* gamma-Si3N4 (Fd-3m): SCAN (remark: doubtful: it includes the strain energy of another functional's geometry) energy per atom referenced to the P31c structure 157.3 meV/atom